Carbon in an interstitial position in diamond cubic silicon [Fd-3m, No. 227] (charge -1, spin 1/2, about Cs symmetry, nucleus: Si with 1 C at 1.76 Å and 2 Si at 2.28 Å, with the most spin) was studied in PBEsol on HSE06 geometries (remark: the isotropic part lacks core polarization), where its isotropic ²⁹Si hyperfine coupling a equals -81.2 MHz and its axial ²⁹Si hyperfine coupling b (A∥ = a + 2b) equals -29.8 MHz.

Within r2SCAN, an O atom (neighbours Zn at 1.89 Å (which has 4 O), Zn at 1.90 Å (4 O), In at 2.08 Å (5 O); 3.85 Å from the defect) at an O vacancy holding one H (charge -1; as H on metal; the missing O was bonded to 3 In and 1 Ga; nearest metals Ga at 2.0 Å, Ga at 2.2 Å, In at 2.3 Å, In at 2.3 Å and In at 2.9 Å) in amorphous InGaZnO4 (remark: such values missed their lab check; a learned potential made the glass; metals trap two of the electrons, and in HSE06 such forms are almost never as stable as charge +1; includes a lasting rearrangement of the glass) is found to have a quadrupole coupling C_Q of ¹⁷O of 5.62 MHz and a field-gradient asymmetry η of 0.37.